{"formula": "tetragonal EuNiAl4Si2", "sg": "P4/mmm, #123", "xc": "r2SCAN", "unscreened plasma energy of the conduction electrons [eV]": 3.48, "unscreened plasma energy (minimum over polarisation directions) [eV]": 3.09, "lowest bulk plasmon energy [eV]": 15.70, "solar absorptance of an opaque sample [%]": 46, "visible light transmittance of a 10 nm film [%]": 19, "width of the energy range where the principal components of Re ε differ in sign [eV]": 0.00}
{"formula": "orthorhombic Mg2Ir3In", "sg": "Cmmm, #65", "xc": "r2SCAN", "absorptive part of the interband relative permittivity at 0.5 eV": 36, "absorptive part of the interband relative permittivity at 0.75 eV": 12, "absorptive part of the interband relative permittivity at 1 eV": 6.1, "absorptive part of the interband relative permittivity at 1.25 eV": 5.7, "absorptive part of the interband relative permittivity at 1.5 eV": 7.2, "absorptive part of the interband relative permittivity at 2 eV": 14}
{"formula": "tetragonal TiCuZn6", "sg": "P4/mmm, #123", "xc": "r2SCAN", "electric field gradient V_zz at Cu [×10²¹ V/m²]": -0.94, "(V_xx − V_yy)/V_zz at the Cu site": 0.00, "Cu NQCC (absolute value) [MHz]": 5.02, "max. NQR freq. (Cu) [MHz]": 2.51}
{"formula": "Rb2TlInSe4", "sg": "I-4", "xc": "HSE06", "calculated VBM–CBM gap [eV]": 1.63}
{"formula": "rhombohedral ordered Mg0.5Hg0.5Cl", "sg": "R-3m, #166", "xc": "r2SCAN+rVV10", "E above hull [meV per atom]": 90, "crystal binding energy relative to isolated atoms [eV/atom]": 2.88, "density [g/cm3]": 4.47, "E_form (SOC) [eV/atom]": -1.562}
{"formula": "tetragonal YAgGa3", "sg": "I-4m2, #119", "xc": "r2SCAN", "⟨V_Bader⟩(Y) [Å³]": 17.1, "⟨V_Bader⟩(Ag) [Å³]": 20.8, "⟨V_Bader⟩(Ga) [Å³]": 19.0}
{"formula": "orthorhombic Mg8Pd2Sn3", "sg": "Cmmm, #65", "xc": "r2SCAN", "reflectivity at 450 nm [%]": 66, "reflectivity at 550 nm [%]": 69, "reflectivity at 633 nm [%]": 70, "reflectivity at 650 nm [%]": 70}
{"formula": "Ba4Ga3Si", "sg": "Pmm2", "xc": "r2SCAN", "heat of formation [eV/atom]": -0.47}
{"formula": "monoclinic Na3ReCl7", "sg": "Cm, #8", "xc": "r2SCAN+rVV10", "net spin moment [μ_B/atom]": 0.00}
{"formula": "rhombohedral KTl2SbBr6", "sg": "R3, #146", "xc": "r2SCAN+rVV10", "average partial charge on potassium by Bader partitioning [e]": 0.84, "average partial charge on thallium by Bader partitioning [e]": 0.71, "average partial charge on antimony by Bader partitioning [e]": 1.46, "average partial charge on bromine by Bader partitioning [e]": -0.62}
{"formula": "Zr6Rh2N", "sg": "C2/m", "xc": "r2SCAN", "real relative permittivity (n² − k²) at 633 nm": -3.1, "imaginary part of the relative permittivity at 633 nm": 23}
{"formula": "Ba2Mg3ZnGe4", "sg": "P-4m2", "xc": "r2SCAN", "D(E_F) [per eV per atom]": 0.21}